AlB2-type yttrium diboride (P6/mmm) was studied in r2SCAN, where its photon-energy span of the optically clear window above the lowest-lying plasmon mode equals 0.00 eV, its spectral bandwidth of optical hyperbolicity equals 0.00 eV, its C* (CIE L*C*h) equals 6, its CIELAB lightness equals 65, its CIELAB a* equals 0.00 and its b* value equals 5.9.

rhombohedral Cs$_{2}$Li$_{2}$As (R$\bar{3}$m) was studied in r2SCAN, where its photon-energy span of the optically clear window above the lowest-lying plasmon mode equals 0.04 eV, its spectral bandwidth of optical hyperbolicity equals 0.33 eV, its C* (CIE L*C*h) equals 9, its CIELAB lightness equals 44, its CIELAB a* equals 8 and its b* value equals -5.